DFT results

pyrochlore gadolinium zirconate, Cu interstitial defect | DFT-r2SCAN | E_bind (single Cu interstitial): -3.70 eV | partial atomic volume of a single added Cu atom: 5.5 Å3 | Δμ_tot of the cell upon incorporation of a single Cu atom: 1 μ_B
Nb2Mo2O11 in P21/c, interstitial Cu | DFT-r2SCAN (remark: may include the filling of a band) | E_bind (single Cu interstitial): -1.07 eV
ordered In2Se2.5S0.5 in I-4m2, #119, Cu interstitial defect | r2SCAN+rVV10 (remark: may include the filling of a band) | E_bind (single Cu interstitial): -0.14 eV
Cd2TiTe4 in I-4, #82, Cu interstitial defect | r2SCAN+rVV10 | E_bind (single Cu interstitial): -0.14 eV | partial atomic volume of a single added Cu atom: 11.3 Å3 | Δμ_tot of the cell upon incorporation of a single Cu atom: 0.94 μ_B
Li3Zn4VS8 in P-4, interstitial Cu | DFT-r2SCAN (remark: with one Li atom pushed out of its site) | E_bind (single Cu interstitial): 0.50 eV | partial atomic volume of a single added Cu atom: 0.6 Å3
Rb8Hg4InSn2VTe16 in P-42m, interstitial Cu | r2SCAN+rVV10 | E_bind (single Cu interstitial): 0.20 eV | partial atomic volume of a single added Cu atom: 14.0 Å3 | Δμ_tot of the cell upon incorporation of a single Cu atom: 1 μ_B
Pb2GeO6 in P321, #150, Cu interstitial defect | DFT-r2SCAN | E_bind (single Cu interstitial): 0.01 eV | partial atomic volume of a single added Cu atom: 21.5 Å3 | Δμ_tot of the cell upon incorporation of a single Cu atom: 0.75 μ_B
defect chalcopyrite cadmium indium telluride in I-4, #82, Cu interstitial defect | r2SCAN+rVV10 (remark: sensitive to the k-mesh, may include the filling of a band) | E_bind (single Cu interstitial): -1.07 eV